alpha-quartz GeO<sub>2</sub>, V<sub>Ge</sub><sup>×</sup> defect, 27-site supercell, μ_Ge at the Ge-rich limit by GGA-PBE (remark: doubtful: it includes the strain energy of another functional's geometry) -> defect formation energy 11.36 eV
corundum V<sub>2</sub>O<sub>3</sub>, (0001) surface, thickness t = 7.1 Å by DFT-LDA (remark: doubtful) -> WF 3.79 eV [lab value: V2O3 (R-3c): work function 4.9 eV (average for clean surface)]
dolomite CaMgC2O6 (R-3) by PBE+D4 -> calculated E<sub>gap</sub> 5.11 eV
MgO (Fm-3m), As<sub>O</sub> defect, 1/27 substitution by GGA-PBE -> substitution energy 10.51 eV
In<sub>6</sub>AlPAs<sub>6</sub> (P1), V<sub>In</sub><sup>×</sup> defect (site 5 of 6), 28-atom host supercell, chemical potentials taken from the elemental phases by MACE-MPA-0 (machine-learned potential) -> defect formation energy 2.31 eV
chalcopyrite CuAlSe<sub>2</sub>, Al<sub>i</sub><sup>×</sup> defect, 32-atom host supercell, chemical potentials taken from the elemental phases by PBE+D3(BJ) (remark: doubtful: it includes the strain energy of another functional's geometry) -> defect formation energy 2.85 eV
HfSn<sub>2</sub>S<sub>5</sub>Se (P3m1), Cl<sub>Se</sub> defect, 1/4 substitution by PET-OMat-S+D3(BJ) (machine-learned potential) -> substitution energy -1.07 eV
zinc-blende GaAs by PET-MAD-S 1.6 (machine-learned potential) -> bulk modulus B<sub>0</sub> 63 GPa [lab value: bulk modulus 74.66 GPa (298 K, isothermal)]
In<sub>2</sub>AlAs<sub>2</sub>Sb (Imm2), (010) surface, thickness t = 4.3 Å by r2SCAN meta-GGA -> ionization potential 4.91 eV
ordered Ge<sub>0.1</sub>Si<sub>0.9</sub> (P1), V<sub>Si</sub><sup>×</sup> defect (site 5 of 9), 30-site supercell, μ_Ge at the Ge-rich limit by GGA-PBEsol (remark: doubtful) -> defect formation energy 3.24 eV
Fe2Co3 (I4/mmm), (001) surface, 21.3 Å film by GGA-PBEsol (remark: doubtful: it includes the strain energy of another functional's geometry) -> γ<sub>surf</sub> 2.76 J/m^2
zinc-blende AlN, (110) surface, thickness t = 13.9 Å by PET-OMAD-S (machine-learned potential) -> γ<sub>surf</sub> 2.34 J/m^2
TiVW2N2 (Imm2), (100) surface, 4.2 Å film by r2SCAN+rVV10 -> density of states within about 0.2 eV of the Fermi energy 0.731 states/eV per atom
beta-Li<sub>3</sub>PO<sub>4</sub>, Mg<sub>Li</sub> defect (site 1 of 2), 1/12 substitution by r2SCAN meta-GGA (remark: doubtful: it includes the strain energy of another functional's geometry) -> substitution energy 2.93 eV
Ge<sub>2</sub>Si (P3m1), V<sub>Ge</sub><sup>×</sup> defect (site 8 of 8), 36-site supercell, μ_Si at the Si-rich limit by RPBE (remark: doubtful: it includes the strain energy of another functional's geometry) -> defect formation energy 2.00 eV
AlSb (F-43m), (110) surface, 8.8 Å film by r2SCAN+D3(BJ) -> ionization potential 5.09 eV [lab value: ionisation energy 5.22 eV (single crystal, (110) face, 2e+17 carriers per cm³, 300 K, p-type, photoemission threshold)]